Crystal	Space group	Case	Method	Mean electron effective mass [electron masses]
SrClI	#12	in the CaClI lattice	vdW-DF2	0.68
NaCl	#160	-	GGA-PBEsol	0.48